- YSc2In2N5 (Imm2, #44): DFT (LDA) (remark: doubtful: it includes the strain energy of another functional's geometry) energy of mixing from Sc3In2N5 and Y3In2N5 in the Immm structure 18.01 meV/atom